First-principles data

DFT (r2SCAN) predicts that Ba3Zn2P4 (C2/m, No. 12) has a shortest distance between two atoms of 2.245 Å.

HSEsol gives the Hg2SiS4(101) surface (I-42m, No. 121) (15.1 Å thick film) a computed band gap of 2.4 eV.

hybrid DFT (HSE06) gives a neutral Sn_Ga center in Nb5GaSn2 (C2/c, No. 15) (32-site supercell, all Δμ = 0 relative to the elemental phases) (remark: doubtful: it includes the strain energy of another functional's geometry) a defect formation energy of 1.0 eV.

HISS predicts that a nanosheet of ReOF2 (C2/m, No. 12) (layer number N = 1) (remark: doubtful: the run may have ended in a false, metastable or unconverged electronic or spin state) has a work function of 7.5 eV.